magnesium cadmium zinc oxide MgCdZnO3 in P3m1 by PBE → calculated electronic band gap 0.59 eV
magnesium aluminum lead oxide MgAl2PbO6 in P4/mmm, P = 1.5 GPa by PBE → calculated electronic band gap 0.00 eV
mercury lead telluride HgPbTe2 in P4/mmm by PBEsol → calculated electronic band gap 0.00 eV
Ta-Nb-Ni-Al compound TaNbNi2Al4 in Cm, biaxial ε∥ = +2.25%, (001) plane by PBEsol → calculated electronic band gap 0.00 eV